At the HSE06 level, half-Heusler LiAlSi shows a calculated min. direct gap of 2.29 eV, a mass per unit volume of 2.00 g/cm3 and a ΔE vs. competing phases of -99 meV atom⁻¹.